With TASK on r²SCAN geometries, we obtain for cubic SrTiO3 (Pm-3m) with Cl on 4.17% of the O sites (2.1×10²¹ cm⁻³) (periodic array of neutral dopants, at the undoped r2SCAN lattice, no spin-orbit coupling) (remark: not checked against measurements; forms that distort the whole host were lower) a Fermi level above the conduction band edge (undoped host with as many electrons in jellium) of 0.210 eV.
With ωB97M-V/C-PCM//B3LYP-D4, we obtain for the aqueous cleavage of the Ta-O bond of TaO(OH)2-OTaO(OH)2 (a cluster model of Ta2O5) by HF2⁻ (no further explicit waters, etchant at 1 mol/L, a path on which the metal first binds the new group) (remark: this method missed its lab check; rough, as its top isn't a saddle; the metal has fewer neighbors than in many solids, so may react far more easily than its film; the metal may hold too few waters; with so few waters the barrier may be far off; ωB97M-V's barriers on metals are below measured ones; forms with a further bridge, which can be much lower, were left out) a Gibbs energy barrier at 25 °C (largest rise from the reactants or any minimum reached first) of 64.9 kJ/mol and a log10 of the Eyring rate per bond in s⁻¹ (25 °C, 1 mol/L of etchant) of 1.4.
With TASK, we obtain for interstitial H near the interface of SiO2 on GaN(1-100) (1.3 Å into the GaN from interface 2, bonded to 1 N at charge +1, bonded to 3 Ga at charge -1) (remark: one site in one model; the H stays a proton, with its electrons on the stack's own atoms; its depth differs with its charge; the same calculation in HSE06 missed its lab check) an effective correlation energy U (charge 0) of -0.25 eV.
With rev-vdW-DF2//r²SCAN+rVV10, we obtain for the ligand transfer O* + COF2 → O-COF* + F*, which hands F to a top Y atom (originally bonded to 5 O) on clean bixbyite Y$_2$O$_3$(111) (1.94 nm² cell) (remark: not checked against measurements) an adsorption energy before reaction (negative if bound) of -1.97 eV and a reaction energy (from the separated reactants to the product) of -2.61 eV.
With binary-encounter-Bethe (BEB) theory on Hartree-Fock orbitals with an ωB97M-V threshold, we obtain for gaseous AlH2(CF3) (name: dihydrido(trifluoromethyl)aluminium) (remark: not checked against measurements) a total electron-impact ionization cross section at 12 eV of 0.0464 Å², a total electron-impact ionization cross section at 15 eV of 0.545 Å² and a total electron-impact ionization cross section at 20 eV of 1.72 Å².
Calculations on the gas-phase ligand exchange Rh(C2H4)2(acac) + SiH3N(CH3)2 → Rh(N(CH3)2)(C2H4)2 + SiH3OC(CH3)(CHC(CH3)(O)) (acac: acetylacetonate) with ωB97M-V//ωB97X-D3(BJ) yield a Eckart tunneling factor at the highest transition state (100 °C) of 1, a Eckart tunneling factor at the highest transition state (200 °C) of 1, a Eckart tunneling factor at the highest transition state (300 °C) of 1 and a Eckart tunneling factor at the highest transition state (400 °C) of 1.
Calculations on the band of the Si-O stretch of OH bonded to Si (one mode per cell) at the reacting site after the step O-H* + O-MoO2Cl* → (O)2MoO2* + HCl (earlier: MoO2Cl2 binds at O-H and loses Cl as HCl) on Si(100)-(2×1), with one OH and one H on each dimer, and every OH on the same side of the row (1.2 nm² cell) with DFT (PBEsol) (remark: the product may have lower forms) yield a harmonic wavenumber of 779 cm-1.
Calculations on the band of the C-O stretch of O bonded to C and Ru (the higher in wavenumber of 2 such; one mode per cell) at the reacting site after the step Cu(acac)2 → Cu(acac)* + acac* on clean Ru(0001) surface (1.0 nm² cell) with r²SCAN+rVV10 (remark: not checked against measurements; the product may have lower forms) yield an infrared intensity (per cell, field normal to the surface) of 0.9 km/mol.
Calculations on a freestanding ZrO$_2$ membrane with (100) faces and 6 cation layers, derived from the polar oIII polymorph (Pca2_1) (polar axis c, 1×2 cell, bare, doped with 1 N for O and 1 F for O per 51 Å² cell, dopants in the outermost cation layer) with r²SCAN+rVV10 (remark: not checked against measurements) yield a shortest distance from N to F of 3.06 Å and a mean change in the bond vectors far from the dopants of 0.01 Å.
With HISS, we obtain for H in an interstitial position (H$_\text{i}$) in zinc-blende ZnTe (net spin 1 μB at charge 0 and 0 μB at charge -1) (remark: one charge is never the lowest (negative U); one vibration describes it poorly; such values missed their lab check) an effective phonon energy (charge 0, along the 0/-1 configuration coordinate) of 18 meV, a Huang Rhys factor (charge -1, from the geometry of charge 0) of 83 and an effective phonon energy (charge -1, along the 0/-1 configuration coordinate) of 21 meV.
With DFT (r2SCAN), we obtain for Ga on Ru's site in amorphous Ru37Ta37N26 (mean over sites) (remark: not checked against measurements; a learned potential made the glass; some hops end in hardly any well; some hops differ from the host atom's; only 1 site gave a value; sites were chosen for an easy hop of the host's atom) an activation energy of the vacancy hop relative to Ru's own (barrier difference less binding) of -0.73 eV.
With DFT (r2SCAN), we obtain for an O atom (bonded to 2 Ga and 1 Zn; 3.34 Å from the defect) at interstitial H (charge -1; as a hydroxyl; nearest metals In at 2.4 Å, Zn at 2.4 Å, In at 2.5 Å, Ga at 2.6 Å and In at 3.1 Å) in amorphous phase of In-Ga-Zn-O with 3:2:1 cation stoichiometry (remark: not checked against measurements; a learned potential made the glass; metals trap two of the electrons, and in HSE06 such forms are almost never as stable as charge +1; without the cell's charged background, about 0.2 eV higher per unit of positive charge; with the core hole its sign may differ) an initial-state O 1s binding-energy shift (relative to its element's mean in the defect-free film) of 0.42 eV and an initial-state O 1s binding-energy shift (relative to the same atom without the defect) of 0.13 eV.
Calculations on a surface O atom (bonded to H and Si, and to B of the adsorbate; level with the adsorbate-free surface's top heavy atom) beside intact adsorbed BCl3 on (OH + H)/Si$_{0.5}$Ge$_{0.5}$(100) (Si–OH and Ge–H on each dimer, alternate sides of the row) (coverage 0.82 per nm²) with r²SCAN on r²SCAN+rVV10 geometries (remark: one random arrangement of the alloy) yield a Bader charge of O (ground state) of -1.52 e and a Bader charge of O (with the core hole, counting its charge) of -0.97 e.
Calculations on Pca2₁ HfO$_2$ with Si on 3.12% and Sn on 3.12% of the cation sites (stress-free, one quasi-random Hf30SiSnO64 cell, uniform polarization reversal with oxygen crossing the cation planes, through Pbcm) with r²SCAN+rVV10 (remark: this method missed its lab check; real films switch at far lower fields) yield an intrinsic coercive field from the path's steepest slope (forward) of 20.1 MV/cm and an intrinsic coercive field from the path's steepest slope (backward) of 20.0 MV/cm.
Calculations on the reaction AlH(hfac)* → Al(hfac)* + H* on Ir(111) (hfac: hexafluoroacetylacetonate) with harmonic transition-state theory on rev-vdW-DF2 (remark: this method missed its lab check on barriers; a bond is so stretched that an adsorbate may be little more than its pieces; no saddle was found on the path) yield a log10 of the forward rate constant in s⁻¹ (200 °C) of 12.2, a log10 of the forward rate constant in s⁻¹ (300 °C) of 12.5 and a log10 of the forward rate constant in s⁻¹ (400 °C) of 12.7.
Calculations on interstitial O near the monoclinic HfO$_2$(001)/amorphous SiO$_2$ interface (5.2 Å into the amorphous SiO2 from interface 2, bonded to 1 O + 2 Si at charge +1, bonded to 2 Si at charge -2) with HISS (remark: one site in one model; the defect moves or rebonds away from this site; not converged with the cell's size; the same calculation in HSE06 missed its lab check) yield a transition level above valence band of monoclinic HfO2 (0/-2) of 3.06 eV.
With r²SCAN+rVV10 with HSE06 band edges, we obtain for As at the Te position (AsTe) in monoclinic BiSbTe$_3$ in P2/m, No. 10 (an ordered alloy, on the 2n site with 1 Sb + 2 Bi neighbours at a mean 3.04 Å, in the growth that favours it most, with chemical potentials relative to the elements of 0 eV for As and -0.2 eV for Te) (remark: an unsure finite-size correction; not checked against measurements) a formation energy with Fermi level at valence band top (charge +1) of 1.14 eV, a formation energy with Fermi level at valence band top (charge -1) of 0.67 eV and a formation energy with Fermi level in mid gap of 0.36 eV.
With hybrid DFT (HSE06), we obtain for a defect pair of N at the O position and Si at the Al position (NO–SiAl) in alpha-aluminum oxide (charge -1, spin 1/2, about C1 symmetry, nucleus: N with 1 Si at 1.68 Å and 3 Al at 1.85 to 1.96 Å, part of the defect, 1.68 Å from the atom with the most spin) (remark: this charge is never the stable one) a net p spin on the atom (in its PAW sphere) of 0.026 electrons.
With r²SCAN+rVV10, we obtain for the reaction Ge-Se + HF → Ge-F + H-Se of one molecule with one Ge-Se bond in amorphous GeSe (at one 2.37 Å bond picked for a low transition state, with the attacked Ge bonded to 2 Se and 2 Ge, and the leaving Se to 2 Ge at an angle of 113° to the bond, at the transition state) (remark: a learned potential made the glass; other bonds change too; the highest of 2 saddles; the attacked bond doesn't fully break) an imaginary wavenumber with the rest of the glass held still of 48 cm-1, a distance from the attacked Ge to the leaving Se of 2.50 Å, a distance from the attacked Ge to the molecule's F of 2.08 Å, a distance from the molecule's F to the transferred H of 2.63 Å and a distance from the leaving Se to the transferred H of 1.48 Å.
With r²SCAN on HSE06 geometries, we obtain for Tc at the Ti position (TcTi) in rutile titanium dioxide in P4$_2$/mnm, No. 136 (charge +1, spin 1, about C2 symmetry, nucleus: Tc with 6 O at 1.85 to 2.04 Å, part of the defect and with the most spin) (remark: transition-metal guests' couplings missed their lab check; the orbital term is left out, and may be large) an isotropic ⁹⁹Tc hyperfine coupling a of -318 MHz and an axial ⁹⁹Tc hyperfine coupling b (A∥ = a + 2b) of 57.9 MHz.
Calculations on CH$_2$CO* → CHCO* + H* on Cu(111) with RPBE//rev-vdW-DF2 (remark: not checked against measurements) yield a reaction energy (each species adsorbed separately) of 0.06 eV.
With hybrid DFT (HSE06), we obtain for a defect pair of Al at the Zr position and Al at the Zr position (AlZr–AlZr) in ordered Hf$_{0.5}$Zr$_{0.5}$O$_2$ in Pc, No. 7 (polar orthorhombic phase, Hf and Zr in alternate (001) planes, charge -1, spin 1/2, about C1 symmetry, nucleus: Hf with 7 O at 2.06 to 2.33 Å, 3.48 Å from the atom with the most spin) (remark: this charge is never the stable one; the isotropic part lacks core polarization) an isotropic ¹⁷⁷Hf hyperfine coupling a of -4.75 MHz and an axial ¹⁷⁷Hf hyperfine coupling b (A∥ = a + 2b) of 0.28 MHz.
With r²SCAN with a full core hole, we obtain for an O atom (neighbours Ga at 1.85 Å (which has 4 O), Ga at 1.87 Å (3 O), Zn at 2.17 Å (6 O); 2.92 Å from the defect) at an O vacancy (charge 0; the missing O was bonded to 2 Ga and 1 Zn; nearest metals Ga at 1.5 Å, Ga at 1.7 Å, Zn at 2.2 Å, Ga at 3.2 Å and Ga at 3.3 Å) in amorphous Ga-Zn oxide (Ga:Zn = 2:1) (1 eV broadening, energy scale calibrated to ZnO's measured peak) (remark: not checked against measurements; a learned potential made the glass) a peak cross-section of the O K-edge absorption (1st of 2 peaks) of 0.90 Mb and a peak cross-section of the O K-edge absorption (2nd of 2 peaks) of 0.59 Mb.
Calculations on an O atom (neighbours Ga at 1.85 Å (which has 4 O), Ga at 1.91 Å (4 O), Ga at 1.96 Å (4 O); 2.23 Å from the defect) at an O vacancy (charge +2; the missing O was bonded to 3 Ga; nearest metals Ga at 1.8 Å, Ga at 2.3 Å, Ga at 2.4 Å, Ga at 2.5 Å and In at 3.5 Å) in indium gallium oxide (amorphous, 1 In per 5 Ga) with HSE06 ΔSCF on r²SCAN geometries (remark: not checked against measurements; a learned potential made the glass; without the cell's charged background, about 0.2 eV higher per unit of positive charge) yield a core-level O 1s binding-energy shift (relative to its element's mean in the defect-free film) of 1.21 eV.